Simulation summary

crystal & space group & case & functional & remark & p contribution to the site's PAW-sphere spin magnetisation [electrons] \\
\hline
corundum (Al2O3) & - & Zr_Al–Hf_Al, charge +1, spin 1/2, about C3 symmetry, nucleus: O with 2 Al at 1.86 to 1.87 Å, 1 Hf at 2.13 Å and 1 Zr at 2.18 Å, 2.18 Å from the atom with the most spin, mean of 3 alike & HSE06 & - & 0.016 \\
HfO2 & Pca21 & Mg on Hf's site next to Ta on Hf's site, charge 0, spin 1/2, about C1 symmetry, nucleus: O with 3 Hf at 2.05 to 2.15 Å, 2.76 Å from the atom with the most spin & HSE06 & this charge is never the stable one; the electron may be partly the host's own & 0.021 \\